DFT results

Calculations on monoclinic F4Ge (C2/c) (+2% biaxial strain in the (010) plane) with HSE06+BSE yield an Eb (lowest direct exciton) of 3.875 eV, a lowest optically allowed excitonic transition energy of 5.219 eV and a n(589 nm) with excitonic effects of 1.431.
With HSE06+BSE, we obtain for trigonal CsInMo2O8 (P-3m1) an Eb (lowest direct exciton) of 2.506 eV, a lowest optically allowed excitonic transition energy of 3.974 eV and a n(589 nm) with excitonic effects of 1.789.
With HSE06+BSE, we obtain for triclinic CH7Ga3O (P-1) an Eb (lowest direct exciton) of 1.188 eV and a lowest optically allowed excitonic transition energy of 2.668 eV.
Calculations on CF4 phase II with HSE06+BSE yield an Eb (lowest direct exciton) of 3.543 eV, a lowest optically allowed excitonic transition energy of 9.520 eV and a n(589 nm) with excitonic effects of 1.326.
Calculations on C7H6N2 (P21) (at 2 GPa) with HSE06+BSE yield an Eb (lowest direct exciton) of 1.110 eV, a lowest optically allowed excitonic transition energy of 3.271 eV and a n(589 nm) with excitonic effects of 2.031.
Calculations on orthorhombic KNbO3 with HSE06+BSE yield an Eb (lowest direct exciton) of 0.472 eV, a lowest optically allowed excitonic transition energy of 4.040 eV and a n(589 nm) with excitonic effects of 2.309. Experimentally, it has a refractive index of 2.23.
Calculations on CBr4 (I-42m) with HSE06+BSE yield an Eb (lowest direct exciton) of 2.100 eV and a lowest optically allowed excitonic transition energy of 3.323 eV.
Calculations on CClN (I4mm) (at 1.5 GPa) with HSE06+BSE yield an Eb (lowest direct exciton) of 2.946 eV, a lowest optically allowed excitonic transition energy of 4.782 eV and a n(589 nm) with excitonic effects of 1.729.